We ran DD-RSH-CAM on wolframite indium orthotantalate and found that its calculated largest energy gap near the Fermi level is 6.616 eV and its calculated occupied-unoccupied gap is 6.616 eV.

We ran PBEsol+D3 on the point defect Te_{S} (next to 3 Cu and 1 Si) in Cu₂SiS₃ in Cmc2₁, orthorhombic (1 in 18) and found that its calculated largest energy gap near the Fermi level is 1.021 eV and its calculated occupied-unoccupied gap is 1.021 eV. As measured, undoped Cu2SiS3 (phase not stated) has a band gap of 2.56 eV.